According to transition-state theory on ωB97M-V//r2SCAN+rVV10, the reaction O-AlEt2* + O3 → O-AlEt(CH2CH2-OOOH)* (oxidant's insertion; following O-H* + AlEt3 → O-AlEt2* + C2H6; the grafted Al is bonded to one O and one OH of the surface) on α-cristobalite SiO2(101) with 4.9 single Si-OH groups per nm² (1.63 nm² cell) (remark: not checked against measurements; a higher saddle may lie on the way; a lower path may exist; a spin crossing wasn't calculated; one determinant describes ozone poorly) has a log10 of the rate in s⁻¹ per unoccupied site for gas-phase reactant at 1 Torr crossing the barrier at 400 °C of 3.8.